Relaxed structures from a DFT study of P at the coherent interface of Cu(111) with two sheets of h-BN

They can include metastable forms and reference structures, such as a clean host or a free molecule. Learned potentials proposed many of the starting structures, and made any amorphous part.

A periodic cell (B24Cu83N24P), relaxed in r2SCAN+rVV10 with the first 36 atoms held:
132
Lattice="7.5523 4.3603 0 -7.5523 4.3603 0 -1.2587 0.7267 21.7757" pbc="T T T"
B -1.233 2.163 15.722
B 1.284 2.163 15.722
N -2.492 2.89 15.715
N 0.026 2.89 15.715
N 2.543 2.89 15.715
B -5.009 4.343 15.722
B -2.492 4.343 15.722
B 0.026 4.343 15.722
B 2.543 4.343 15.722
B 5.06 4.344 15.722
N -6.268 5.07 15.715
N -3.751 5.07 15.715
N -1.233 5.07 15.715
N 1.284 5.07 15.715
N 3.802 5.07 15.715
N 6.319 5.07 15.715
B -3.751 6.523 15.722
B -1.233 6.523 15.722
B 1.284 6.523 15.722
B 3.802 6.523 15.722
N -2.491 7.25 15.715
N 0.026 7.25 15.715
N 2.543 7.25 15.715
B 0.026 8.704 15.722
Cu -2.492 2.89 18.837
Cu 0.026 2.89 18.837
Cu 2.543 2.89 18.837
Cu -6.268 5.07 18.837
Cu -3.751 5.07 18.837
Cu -1.233 5.07 18.837
Cu 1.284 5.07 18.837
Cu 3.802 5.07 18.837
Cu 6.319 5.07 18.837
Cu -2.491 7.25 18.837
Cu 0.026 7.25 18.837
Cu 2.543 7.25 18.837
Cu -2.496 2.892 1.144
Cu 0.018 2.895 1.144
Cu 2.538 2.892 1.144
Cu -6.276 5.074 1.14
Cu -3.754 5.073 1.141
Cu -1.235 5.075 1.145
Cu 1.28 5.069 1.145
Cu 3.796 5.069 1.145
Cu 6.311 5.074 1.144
Cu -2.494 7.254 1.145
Cu 0.021 7.252 1.144
Cu 2.538 7.251 1.141
Cu -1.241 2.167 3.206
Cu 1.273 2.169 3.195
Cu -5.017 4.347 3.185
Cu -2.497 4.348 3.195
Cu 0.017 4.346 3.204
Cu 2.535 4.346 3.207
Cu 5.053 4.348 3.204
Cu -3.755 6.529 3.196
Cu -1.24 6.527 3.207
Cu 1.277 6.523 3.196
Cu 3.794 6.524 3.195
Cu 0.014 8.709 3.195
Cu -3.752 3.616 5.234
Cu -5.016 5.804 5.234
Cu 1.274 7.977 5.234
Cu 0.024 1.436 5.266
Cu -1.234 3.618 5.262
Cu 1.276 3.622 5.262
Cu 3.797 3.621 5.262
Cu -2.501 5.797 5.264
Cu 0.018 5.797 5.262
Cu 2.537 5.803 5.265
Cu 5.058 5.795 5.262
Cu -1.243 7.98 5.262
Cu -5.019 2.907 7.289
Cu -2.488 2.886 7.294
Cu 0.03 2.886 7.32
Cu 2.535 2.908 7.293
Cu -6.263 5.065 7.289
Cu -3.771 5.067 7.289
Cu -1.255 5.063 7.32
Cu 1.274 5.088 7.319
Cu 3.795 5.09 7.32
Cu 6.323 5.065 7.32
Cu -2.514 7.248 7.319
Cu 0.004 7.245 7.294
Cu -1.247 2.169 9.336
P -5.023 4.349 9.313
Cu 2.532 4.346 9.337
Cu -1.243 6.529 9.337
Cu 1.286 2.148 9.358
Cu -3.773 2.189 9.36
Cu -7.514 4.346 9.359
Cu -2.527 4.347 9.36
Cu 0.013 4.346 9.351
Cu 5.05 4.35 9.351
Cu -3.775 6.511 9.356
Cu 1.281 6.547 9.357
B 0.015 2.891 12.447
N 0.015 4.345 12.449
N 5.05 4.345 12.448
B -1.244 5.072 12.448
B 1.274 5.072 12.448
B 3.791 5.072 12.447
B 6.309 5.072 12.447
B -2.503 7.251 12.448
N -1.244 2.165 12.455
N 1.274 2.164 12.466
B -2.502 2.891 12.455
B 2.532 2.892 12.456
N -5.02 4.345 12.541
N -2.503 4.345 12.466
N 2.532 4.345 12.456
B -6.276 5.07 12.491
B -3.764 5.07 12.491
N -3.762 6.524 12.467
N -1.244 6.525 12.456
N 1.274 6.526 12.467
N 3.79 6.526 12.466
B 0.015 7.252 12.456
B 2.532 7.255 12.491
N 0.016 8.705 12.466
Cu -1.236 2.165 20.871
Cu 1.284 2.163 20.87
Cu -5.01 4.344 20.87
Cu -2.494 4.345 20.869
Cu 0.025 4.342 20.87
Cu 2.544 4.342 20.869
Cu 5.062 4.345 20.87
Cu -3.749 6.525 20.87
Cu -1.231 6.523 20.869
Cu 1.284 6.521 20.87
Cu 3.799 6.524 20.869
Cu 0.025 8.704 20.87

A periodic cell (B24Cu83N24P), relaxed in r2SCAN+rVV10 with the first 36 atoms held:
132
Lattice="7.5523 4.3603 0 -7.5523 4.3603 0 -1.2587 0.7267 21.7757" pbc="T T T"
B -1.233 2.163 15.722
B 1.284 2.163 15.722
N -2.492 2.89 15.715
N 0.026 2.89 15.715
N 2.543 2.89 15.715
B -5.009 4.343 15.722
B -2.492 4.343 15.722
B 0.026 4.343 15.722
B 2.543 4.343 15.722
B 5.06 4.344 15.722
N -6.268 5.07 15.715
N -3.751 5.07 15.715
N -1.233 5.07 15.715
N 1.284 5.07 15.715
N 3.802 5.07 15.715
N 6.319 5.07 15.715
B -3.751 6.523 15.722
B -1.233 6.523 15.722
B 1.284 6.523 15.722
B 3.802 6.523 15.722
N -2.491 7.25 15.715
N 0.026 7.25 15.715
N 2.543 7.25 15.715
B 0.026 8.704 15.722
Cu -2.492 2.89 18.837
Cu 0.026 2.89 18.837
Cu 2.543 2.89 18.837
Cu -6.268 5.07 18.837
Cu -3.751 5.07 18.837
Cu -1.233 5.07 18.837
Cu 1.284 5.07 18.837
Cu 3.802 5.07 18.837
Cu 6.319 5.07 18.837
Cu -2.491 7.25 18.837
Cu 0.026 7.25 18.837
Cu 2.543 7.25 18.837
Cu -5.017 2.896 1.139
Cu -2.5 2.895 1.132
Cu 0.019 2.894 1.137
Cu 2.536 2.895 1.137
Cu -6.274 5.075 1.142
Cu -3.759 5.075 1.139
Cu -1.239 5.075 1.138
Cu 1.278 5.075 1.141
Cu 3.795 5.074 1.139
Cu 6.313 5.074 1.137
Cu -2.499 7.255 1.141
Cu 0.019 7.255 1.137
Cu -1.243 2.17 3.184
Cu 1.276 2.173 3.191
Cu -5.021 4.352 3.198
Cu -2.504 4.353 3.187
Cu 0.014 4.352 3.196
Cu 2.532 4.35 3.192
Cu 5.049 4.351 3.196
Cu -3.765 6.535 3.192
Cu -1.243 6.532 3.191
Cu 1.268 6.533 3.192
Cu 3.788 6.531 3.187
Cu 0.014 8.708 3.191
Cu 0.033 1.434 5.232
Cu -3.765 3.627 5.238
Cu -1.241 3.626 5.234
Cu -2.504 5.826 5.234
Cu 2.514 5.796 5.234
Cu 5.051 5.802 5.233
Cu 1.273 3.622 5.253
Cu 3.789 3.628 5.254
Cu -5.017 5.805 5.254
Cu 0.011 5.805 5.254
Cu -1.242 7.988 5.253
Cu 1.275 7.983 5.254
P -2.503 2.899 7.213
Cu -1.249 0.721 7.296
Cu -5.018 2.906 7.299
Cu 0.01 2.902 7.296
Cu 2.529 2.9 7.307
Cu -6.282 5.081 7.311
Cu -3.766 5.074 7.299
Cu -1.246 5.072 7.297
Cu 1.274 5.083 7.31
Cu 3.796 5.084 7.298
Cu -2.506 7.257 7.31
Cu 0.012 7.261 7.306
Cu -3.759 2.178 9.333
Cu -1.253 2.178 9.329
Cu 1.261 2.179 9.341
Cu -2.506 4.347 9.333
Cu -7.549 4.361 9.34
Cu 2.539 4.359 9.337
Cu -3.764 6.523 9.34
Cu -1.246 6.524 9.337
Cu 1.28 6.54 9.339
Cu 5.048 4.345 9.37
Cu -5.031 4.359 9.376
Cu 0.021 4.358 9.369
B -1.242 0.721 12.473
N -3.759 2.173 12.496
N -1.242 2.173 12.498
N 1.276 2.173 12.469
B -5.016 2.899 12.472
B -2.5 2.899 12.491
B 0.016 2.899 12.473
B 2.534 2.899 12.459
N -7.535 4.353 12.469
N -5.018 4.353 12.474
N -2.5 4.352 12.496
N 0.017 4.353 12.471
N 2.535 4.353 12.465
N 5.052 4.353 12.471
B -6.276 5.079 12.464
B -3.758 5.079 12.472
B -1.243 5.079 12.471
B 1.276 5.08 12.461
B 3.793 5.081 12.471
N -3.759 6.533 12.466
N -1.242 6.533 12.465
N 1.276 6.533 12.466
B -2.5 7.26 12.461
B 0.017 7.26 12.459
Cu -1.234 2.164 20.868
Cu 1.282 2.165 20.867
Cu -5.012 4.345 20.866
Cu -2.491 4.344 20.867
Cu 0.026 4.346 20.867
Cu 2.543 4.343 20.868
Cu 5.059 4.342 20.867
Cu -3.751 6.524 20.869
Cu -1.233 6.524 20.868
Cu 1.284 6.524 20.869
Cu 3.802 6.523 20.867
Cu 0.023 8.705 20.867

A periodic cell (B24Cu84N24P), relaxed in r2SCAN+rVV10 with the first 36 atoms held:
133
Lattice="7.5523 4.3603 0 -7.5523 4.3603 0 -1.2587 0.7267 21.7757" pbc="T T T"
B -1.233 2.163 15.722
B 1.284 2.163 15.722
N -2.492 2.89 15.715
N 0.026 2.89 15.715
N 2.543 2.89 15.715
B -5.009 4.343 15.722
B -2.492 4.343 15.722
B 0.026 4.343 15.722
B 2.543 4.343 15.722
B 5.06 4.344 15.722
N -6.268 5.07 15.715
N -3.751 5.07 15.715
N -1.233 5.07 15.715
N 1.284 5.07 15.715
N 3.802 5.07 15.715
N 6.319 5.07 15.715
B -3.751 6.523 15.722
B -1.233 6.523 15.722
B 1.284 6.523 15.722
B 3.802 6.523 15.722
N -2.491 7.25 15.715
N 0.026 7.25 15.715
N 2.543 7.25 15.715
B 0.026 8.704 15.722
Cu -2.492 2.89 18.837
Cu 0.026 2.89 18.837
Cu 2.543 2.89 18.837
Cu -6.268 5.07 18.837
Cu -3.751 5.07 18.837
Cu -1.233 5.07 18.837
Cu 1.284 5.07 18.837
Cu 3.802 5.07 18.837
Cu 6.319 5.07 18.837
Cu -2.491 7.25 18.837
Cu 0.026 7.25 18.837
Cu 2.543 7.25 18.837
Cu -2.486 2.886 1.115
Cu 0.033 2.882 1.114
Cu 2.554 2.88 1.115
Cu -6.261 5.059 1.109
Cu -3.741 5.066 1.118
Cu -1.224 5.061 1.116
Cu 1.291 5.058 1.113
Cu 3.806 5.064 1.114
Cu 6.322 5.064 1.112
Cu -2.486 7.241 1.119
Cu 0.031 7.241 1.111
Cu 2.549 7.242 1.111
Cu 1.298 2.143 3.146
Cu 1.293 6.509 3.147
Cu 0.031 8.691 3.142
Cu -1.225 2.155 3.156
Cu -4.997 4.331 3.151
Cu -2.477 4.336 3.159
Cu 0.037 4.329 3.162
Cu 2.556 4.327 3.152
Cu 5.065 4.335 3.157
Cu -3.74 6.511 3.174
Cu -1.225 6.51 3.157
Cu 3.813 6.516 3.153
Cu 0.04 1.418 5.18
Cu -3.718 3.606 5.191
Cu -1.213 3.608 5.215
Cu 1.307 3.575 5.18
Cu 3.817 3.599 5.221
Cu -4.995 5.768 5.214
Cu -2.472 5.781 5.221
Cu 0.039 5.785 5.2
Cu 2.568 5.771 5.176
Cu 5.071 5.788 5.204
Cu -1.225 7.958 5.184
Cu 1.301 7.959 5.172
Cu -4.959 2.864 7.174
Cu 0.05 2.873 7.228
Cu -6.262 5.033 7.234
Cu 1.313 5 7.165
Cu 6.318 5.055 7.193
Cu 0.059 7.25 7.231
Cu 2.565 2.841 7.257
Cu -2.458 2.885 7.26
Cu -3.737 5.04 7.26
Cu 3.822 5.05 7.261
Cu -1.199 5.074 7.274
Cu -2.469 7.219 7.258
Cu 1.444 6.317 9.098
P -7.627 4.577 9.191
Cu 1.324 2.131 9.312
Cu -3.697 2.153 9.282
Cu -1.223 2.207 9.325
Cu 2.625 4.244 9.293
Cu -4.982 4.282 9.275
Cu 0.072 4.312 9.273
Cu 5.107 4.329 9.308
Cu -2.449 4.355 9.309
Cu -3.687 6.482 9.295
Cu -1.117 6.543 9.325
Cu 0.768 7.701 10.759
N 2.485 4.406 12.544
B 3.745 5.131 12.549
B -1.298 0.777 12.616
N -3.805 2.223 12.583
N -1.289 2.223 12.565
N 1.228 2.225 12.588
B -5.048 2.956 12.639
B -2.547 2.952 12.555
B -0.031 2.951 12.556
B 2.487 2.951 12.551
N -2.548 4.403 12.572
N -0.031 4.405 12.567
N 5.005 4.404 12.581
B -3.801 5.135 12.595
B -1.293 5.126 12.595
B 1.227 5.12 12.567
N -3.809 6.585 12.576
N 1.225 6.591 12.637
B -2.555 7.311 12.604
N -7.584 4.407 12.716
N -5.06 4.408 12.674
B -6.318 5.142 12.672
N -1.302 6.578 12.689
B -0.057 7.304 12.739
Cu -1.229 2.158 20.855
Cu 1.291 2.158 20.855
Cu -5.005 4.34 20.855
Cu -2.487 4.337 20.855
Cu 0.032 4.337 20.854
Cu 2.55 4.339 20.856
Cu 5.065 4.338 20.857
Cu -3.744 6.518 20.855
Cu -1.228 6.516 20.855
Cu 1.289 6.518 20.854
Cu 3.805 6.52 20.855
Cu 0.029 8.698 20.852

A slab (B24Cu83N24P), relaxed in r2SCAN+rVV10 with the first 36 atoms held:
132
Lattice="7.5523 4.3603 0 -7.5523 4.3603 0 0 0 31.69" pbc="T T F"
B -1.234 2.165 9.799
B 1.283 2.165 9.799
N -2.493 2.891 9.792
N 0.024 2.891 9.792
N 2.542 2.891 9.792
B -5.011 4.345 9.799
B -2.493 4.345 9.799
B 0.024 4.345 9.799
B 2.542 4.345 9.799
B 5.059 4.345 9.799
N -6.269 5.071 9.792
N -3.752 5.072 9.792
N -1.234 5.072 9.792
N 1.283 5.072 9.792
N 3.801 5.072 9.792
N 6.318 5.072 9.792
B -3.752 6.525 9.799
B -1.234 6.525 9.799
B 1.283 6.525 9.799
B 3.801 6.525 9.799
N -2.493 7.251 9.792
N 0.024 7.252 9.792
N 2.542 7.252 9.792
B 0.024 8.705 9.799
Cu -2.493 2.891 12.914
Cu 0.024 2.891 12.914
Cu 2.542 2.891 12.914
Cu -6.269 5.071 12.914
Cu -3.752 5.072 12.914
Cu -1.234 5.072 12.914
Cu 1.283 5.072 12.914
Cu 3.801 5.072 12.914
Cu 6.318 5.072 12.914
Cu -2.493 7.251 12.914
Cu 0.024 7.252 12.914
Cu 2.542 7.252 12.914
B -1.235 0.714 6.5
N -3.753 2.167 6.498
N -1.235 2.167 6.498
N 1.282 2.167 6.498
B -5.011 2.894 6.5
B -2.494 2.894 6.5
B 0.024 2.894 6.5
B 2.541 2.894 6.5
N -7.529 4.347 6.498
N -5.011 4.347 6.498
N -2.494 4.347 6.498
N 0.024 4.347 6.498
N 2.541 4.347 6.498
N 5.059 4.347 6.498
B -6.27 5.074 6.5
B -3.753 5.074 6.5
B -1.235 5.074 6.5
B 1.282 5.074 6.5
B 3.8 5.074 6.5
N -3.753 6.528 6.498
N -1.235 6.528 6.498
N 1.282 6.528 6.498
B -2.494 7.254 6.5
B 0.024 7.254 6.5
Cu -3.749 2.167 14.948
Cu -1.232 2.169 14.949
Cu 1.288 2.167 14.949
Cu -7.523 4.348 14.949
Cu -5.006 4.348 14.949
Cu -2.49 4.349 14.948
Cu 0.027 4.346 14.948
Cu 2.547 4.346 14.948
Cu 5.065 4.349 14.948
Cu -3.745 6.53 14.949
Cu -1.228 6.529 14.948
Cu 1.288 6.526 14.949
Cu -2.482 1.449 17.001
Cu 0.036 1.447 16.996
Cu -6.256 3.625 16.996
Cu -3.738 3.626 17
Cu -1.223 3.628 17.002
Cu 1.296 3.627 17
Cu 3.816 3.629 17
Cu -4.995 5.808 16.996
Cu -2.477 5.808 17
Cu 0.038 5.804 17.001
Cu 2.555 5.805 17.002
Cu -1.222 7.987 17
Cu -6.249 5.085 19.044
Cu -1.216 0.724 19.055
Cu -4.991 2.902 19.055
Cu -2.472 2.904 19.064
Cu 0.042 2.906 19.055
Cu 2.564 2.906 19.054
Cu -3.73 5.086 19.054
Cu -1.214 5.086 19.061
Cu 1.303 5.085 19.064
Cu 3.822 5.084 19.061
Cu -2.474 7.264 19.064
Cu 0.044 7.263 19.055
Cu -3.728 2.177 21.119
Cu -1.208 2.175 21.124
Cu 1.304 2.181 21.1
Cu -7.51 4.357 21.1
Cu -4.987 4.358 21.1
Cu -2.469 4.359 21.119
Cu 0.045 4.362 21.119
Cu 2.564 4.362 21.119
Cu 5.075 4.357 21.12
Cu -3.738 6.535 21.126
Cu -1.218 6.535 21.12
Cu 1.304 6.546 21.124
Cu -2.454 1.445 23.177
Cu 0.064 1.447 23.163
Cu -3.716 3.627 23.155
Cu -1.195 3.629 23.176
Cu 1.307 3.648 23.155
Cu 3.811 3.628 23.177
Cu -6.244 3.652 23.162
Cu -5.003 5.805 23.163
Cu -2.482 5.807 23.177
Cu 0.047 5.832 23.177
Cu 2.569 5.83 23.176
Cu -1.22 7.989 23.155
Cu -1.182 0.729 25.225
Cu -4.989 2.93 25.222
Cu -2.465 2.912 25.195
Cu 0.066 2.895 25.222
Cu 2.556 2.892 25.224
P -6.239 5.093 25.242
Cu -3.746 5.088 25.223
Cu -1.207 5.093 25.209
Cu 1.312 5.09 25.195
Cu 3.83 5.089 25.209
Cu -2.463 7.272 25.195
Cu 0.063 7.293 25.225

A slab (B24Cu84N24P), relaxed in r2SCAN+rVV10 with the first 36 atoms held:
133
Lattice="7.5523 4.3603 0 -7.5523 4.3603 0 0 0 31.69" pbc="T T F"
B -1.234 2.165 9.799
B 1.283 2.165 9.799
N -2.493 2.891 9.792
N 0.024 2.891 9.792
N 2.542 2.891 9.792
B -5.011 4.345 9.799
B -2.493 4.345 9.799
B 0.024 4.345 9.799
B 2.542 4.345 9.799
B 5.059 4.345 9.799
N -6.269 5.071 9.792
N -3.752 5.072 9.792
N -1.234 5.072 9.792
N 1.283 5.072 9.792
N 3.801 5.072 9.792
N 6.318 5.072 9.792
B -3.752 6.525 9.799
B -1.234 6.525 9.799
B 1.283 6.525 9.799
B 3.801 6.525 9.799
N -2.493 7.251 9.792
N 0.024 7.252 9.792
N 2.542 7.252 9.792
B 0.024 8.705 9.799
Cu -2.493 2.891 12.914
Cu 0.024 2.891 12.914
Cu 2.542 2.891 12.914
Cu -6.269 5.071 12.914
Cu -3.752 5.072 12.914
Cu -1.234 5.072 12.914
Cu 1.283 5.072 12.914
Cu 3.801 5.072 12.914
Cu 6.318 5.072 12.914
Cu -2.493 7.251 12.914
Cu 0.024 7.252 12.914
Cu 2.542 7.252 12.914
B -1.234 0.713 6.501
N -3.752 2.167 6.498
N -1.234 2.167 6.498
N 1.283 2.167 6.498
B -5.011 2.893 6.5
B -2.493 2.893 6.5
B 0.024 2.893 6.5
B 2.542 2.893 6.5
N -7.528 4.347 6.498
N -5.011 4.347 6.498
N -2.493 4.347 6.498
N 0.024 4.347 6.498
N 2.542 4.347 6.498
N 5.059 4.347 6.498
B -6.269 5.073 6.501
B -3.752 5.074 6.5
B -1.234 5.074 6.5
B 1.283 5.074 6.5
B 3.8 5.074 6.5
N -3.752 6.527 6.498
N -1.234 6.527 6.498
N 1.283 6.527 6.498
B -2.493 7.254 6.5
B 0.024 7.254 6.501
Cu -1.235 2.166 14.949
Cu 1.284 2.165 14.949
Cu -7.527 4.345 14.944
Cu -5.009 4.346 14.949
Cu 0.025 4.344 14.945
Cu 5.059 4.345 14.949
Cu -3.75 6.526 14.946
Cu -1.234 6.525 14.949
Cu 1.283 6.524 14.949
Cu 3.8 6.525 14.945
Cu -2.492 4.345 14.95
Cu 2.542 4.345 14.95
Cu -2.489 1.442 16.999
Cu 0.03 1.44 16.995
Cu -6.265 3.621 16.995
Cu -3.746 3.619 16.999
Cu -1.227 3.622 17
Cu 1.287 3.623 16.999
Cu 3.806 3.62 16.999
Cu -5.003 5.802 16.997
Cu -2.489 5.802 17
Cu 0.03 5.799 16.999
Cu 2.549 5.803 17
Cu -1.228 7.982 16.996
Cu -1.23 0.715 19.052
Cu -5.007 2.895 19.054
Cu -2.487 2.896 19.057
Cu 0.03 2.892 19.054
Cu 2.546 2.894 19.056
Cu -6.262 5.075 19.051
Cu -3.746 5.073 19.056
Cu -1.231 5.076 19.057
Cu 1.291 5.074 19.057
Cu 3.806 5.072 19.057
Cu -2.485 7.256 19.053
Cu 0.03 7.253 19.052
Cu -3.751 2.168 21.108
Cu -1.23 2.166 21.111
Cu 1.288 2.166 21.111
Cu -7.523 4.347 21.1
Cu -5.007 4.347 21.111
Cu -2.489 4.348 21.125
Cu 0.029 4.343 21.108
Cu 2.547 4.346 21.125
Cu 5.065 4.348 21.112
Cu -3.743 6.529 21.107
Cu -1.229 6.527 21.112
Cu 1.287 6.527 21.111
Cu -2.489 1.444 23.159
Cu 0.031 1.432 23.164
Cu -6.27 3.626 23.164
Cu -3.759 3.626 23.168
Cu -1.223 3.607 23.168
Cu 1.287 3.607 23.169
Cu 3.824 3.627 23.167
Cu -4.995 5.806 23.152
Cu -2.473 5.813 23.167
Cu 0.032 5.798 23.16
Cu 2.539 5.813 23.168
Cu -1.217 7.988 23.166
Cu -1.294 0.753 25.232
Cu -5.016 2.904 25.231
Cu -2.512 2.91 25.194
Cu 0.034 2.878 25.232
Cu 2.582 2.914 25.192
Cu -1.224 5.043 25.193
Cu 1.29 5.044 25.194
Cu -6.182 5.12 25.216
Cu -3.711 5.093 25.192
Cu 3.781 5.093 25.193
Cu 0.032 7.179 25.234
Cu -2.472 7.263 25.226
P -7.497 4.365 26.811

A slab (B24Cu84N24P), relaxed in r2SCAN+rVV10 with the first 36 atoms held:
133
Lattice="7.5523 4.3603 0 -7.5523 4.3603 0 0 0 31.69" pbc="T T F"
B -1.234 2.165 9.799
B 1.283 2.165 9.799
N -2.493 2.891 9.792
N 0.024 2.891 9.792
N 2.542 2.891 9.792
B -5.011 4.345 9.799
B -2.493 4.345 9.799
B 0.024 4.345 9.799
B 2.542 4.345 9.799
B 5.059 4.345 9.799
N -6.269 5.071 9.792
N -3.752 5.072 9.792
N -1.234 5.072 9.792
N 1.283 5.072 9.792
N 3.801 5.072 9.792
N 6.318 5.072 9.792
B -3.752 6.525 9.799
B -1.234 6.525 9.799
B 1.283 6.525 9.799
B 3.801 6.525 9.799
N -2.493 7.251 9.792
N 0.024 7.252 9.792
N 2.542 7.252 9.792
B 0.024 8.705 9.799
Cu -2.493 2.891 12.914
Cu 0.024 2.891 12.914
Cu 2.542 2.891 12.914
Cu -6.269 5.071 12.914
Cu -3.752 5.072 12.914
Cu -1.234 5.072 12.914
Cu 1.283 5.072 12.914
Cu 3.801 5.072 12.914
Cu 6.318 5.072 12.914
Cu -2.493 7.251 12.914
Cu 0.024 7.252 12.914
Cu 2.542 7.252 12.914
B -1.237 0.715 6.5
N -3.754 2.169 6.498
N -1.237 2.169 6.498
N 1.281 2.169 6.498
B -5.013 2.896 6.5
B -2.495 2.896 6.5
B 0.022 2.896 6.5
B 2.539 2.896 6.5
N -7.53 4.349 6.498
N -5.013 4.349 6.498
N -2.495 4.349 6.498
N 0.022 4.349 6.498
N 2.539 4.349 6.498
N 5.057 4.349 6.498
B -6.272 5.076 6.5
B -3.754 5.076 6.5
B -1.237 5.076 6.5
B 1.281 5.076 6.5
B 3.798 5.076 6.5
N -3.754 6.529 6.498
N -1.237 6.529 6.498
N 1.281 6.529 6.498
B -2.495 7.256 6.5
B 0.022 7.256 6.5
Cu -3.75 2.166 14.948
Cu -1.231 2.165 14.946
Cu 1.284 2.165 14.946
Cu -7.526 4.347 14.946
Cu -5.008 4.345 14.949
Cu -2.492 4.345 14.949
Cu 0.026 4.347 14.949
Cu 2.545 4.345 14.949
Cu 5.061 4.345 14.949
Cu -3.75 6.527 14.949
Cu -1.232 6.526 14.949
Cu 1.284 6.525 14.949
Cu -2.483 1.443 16.996
Cu 0.033 1.442 17.002
Cu -6.263 3.623 16.997
Cu -3.743 3.622 17.004
Cu -1.226 3.62 16.997
Cu 1.292 3.621 16.996
Cu 3.809 3.622 17.002
Cu -5.003 5.803 16.996
Cu -2.484 5.802 16.998
Cu 0.033 5.803 17.004
Cu 2.55 5.803 16.998
Cu -1.224 7.984 16.996
Cu -1.225 0.716 19.057
Cu -5.005 2.895 19.053
Cu -2.483 2.895 19.06
Cu 0.034 2.897 19.058
Cu 2.552 2.896 19.06
Cu -6.259 5.076 19.058
Cu -3.744 5.079 19.054
Cu -1.227 5.073 19.054
Cu 1.294 5.072 19.054
Cu 3.812 5.079 19.052
Cu -2.48 7.257 19.051
Cu 0.034 7.258 19.06
Cu -3.748 2.171 21.11
Cu -1.224 2.169 21.115
Cu 1.294 2.17 21.118
Cu -7.518 4.35 21.114
Cu -4.998 4.348 21.112
Cu 5.066 4.347 21.11
Cu -2.486 4.35 21.113
Cu 0.034 4.352 21.114
Cu 2.555 4.352 21.113
Cu -3.736 6.531 21.112
Cu -1.225 6.524 21.111
Cu 1.292 6.526 21.112
Cu -2.48 1.439 23.158
Cu 0.038 1.445 23.176
Cu -6.25 3.63 23.163
Cu -3.726 3.618 23.174
Cu -1.213 3.626 23.166
Cu 1.291 3.628 23.165
Cu 3.805 3.619 23.171
Cu -4.995 5.799 23.162
Cu -2.477 5.804 23.158
Cu 0.039 5.82 23.175
Cu 2.556 5.806 23.158
Cu -1.225 7.988 23.158
Cu -4.969 2.886 25.195
Cu -2.463 2.892 25.229
Cu 2.552 2.896 25.224
Cu -6.185 5.05 25.244
Cu 6.264 5.041 25.231
Cu -3.706 5.065 25.194
Cu -1.215 5.108 25.195
Cu 1.3 5.111 25.194
Cu 3.789 5.066 25.192
Cu -2.501 7.243 25.193
Cu 0.041 7.278 25.231
Cu 0.047 2.969 25.254
P 0.023 1.423 26.834
